Simulation summary

crystal	case	method	remark	result
bare Si(001)-2×1	band of the antisymmetric Ge-H stretch of GeH2 bonded to two Ge (one mode per cell) at the reacting site after the step Ge2H6(g) → Ge2H5* + H* (at neighbouring atoms of two dimers in one row (bare Si and bare Ge)), 2.4 nm² cell	PBEsol	the product may have lower forms	mean internuclear distance r of the bonds taking part in the stretch 1.536 angstrom
chlorine substituting for oxygen in amorphous indium zinc oxide with In:Zn = 5:1	at an O site originally bonded to In at 2.10 Å, In at 2.11 Å, In at 2.15 Å, Fermi level at the conduction band minimum, against ½Cl2 and ½O2	HISS	a learned potential made the glass; not checked against measurements; one site in one model; may include the glass's own relaxation; includes a lasting rearrangement of the glass	ΔEf (charge +1) 1.20 eV
MgO	lithium at the magnesium position paired with lithium at the magnesium position, charge 0, spin 1, about D2h symmetry, nucleus: O with 4 Mg at 2.09 to 2.12 Å and 2 Li at 2.38 to 2.39 Å, with the most spin, mean of 2 alike	DD-PBE0 on HSE06 geometries	HSE06, which gave the structure, may spread the hole too far	¹⁷O A_iso -20.6 MHz; anisotropic ¹⁷O hyperfine coupling constant b (A∥ = a + 2b) -60.0 MHz; ¹⁷O quadrupole coupling constant -15.9 MHz; Voronoi spin population of the atom 0.800 electrons
α-cristobalite SiO2(101) surface with 4.9 single silanol groups/nm²	reaction La-O-H* + AlMe3 → La-O-AlMe2* + CH4 (next cycle's ligand exchange; following O-H* + LaCp3 → O-La(C5H5)2* + CpH and then O-La(C5H5)2* + H2O → O-La(C5H5)(OH)* + CpH and then O-La(C5H5)(OH)* + H2O → O-La(OH)2* + CpH; the grafted La is bonded to two O and two OH of the surface), 1.63 nm² cell	r²SCAN+rVV10	the starting surface has a lower form	saddle-point distance R(H···C) of the bond formed in the reaction 1.46 angstrom; saddle-point distance R(Al···O) of the bond formed in the reaction 1.80 angstrom; saddle-point distance R(O···H) of the bond broken in the reaction 1.23 angstrom; saddle-point distance R(Al···C) of the bond broken in the reaction 2.14 angstrom; lower bound on the magnitude of the unstable-mode frequency at the transition state 1250 cm⁻¹